Calculated properties

CuPN2 (I-42d) | full matrix elements in PBEsol, on HSE06's bands | μ$_h$ from full matrix elements: 11 cm² V⁻¹ s⁻¹
scandium selenide (Sc$_5$Se$_7$) (#12) | r²SCAN | E$_f$: -1.90 eV atom⁻¹
strontium bismuth niobium oxide (Sr$_3$Bi$_2$Nb$_3$O$_{14}$) (#2) | r²SCAN (remark: the magnetic order is undecided) | maximum magnetic moment on an individual atom: 0.13 Bohr magnetons | magnetization: 0.03 T
Ag$_2$SiSe$_3$ (#36) | r²SCAN | atomic volume: 24.7 Å^3/atom
tungsten silicide (W$_2$Si) (#140) | r2SCAN, from the optical spectrum | ħω_p (Drude): 5.56 eV
ZrO2 (Pca21) | r²SCAN | magnetic moment: 0.00 Bohr magnetons per atom
BaBi2Nb2O9 (I4/mmm) | a calculation of effective masses (r2SCAN on HSE06's structure, without spin-orbit coupling) (remark: or more) | largest principal value of the conduction-band effective mass tensor: 50 m0 | effective hole mass m$_h$* along the direction of largest mass: 50 m0
barium chromium oxide (BaCr$_2$O$_6$) (#63) | Boltzmann equation in r2SCAN+U | relative contribution of phonon coherences to the lattice thermal conductivity at room temperature (BTE, r2SCAN+U): 14.24 % | mean phonon Γ/ω at room temperature (r2SCAN+U BTE): 3.51 %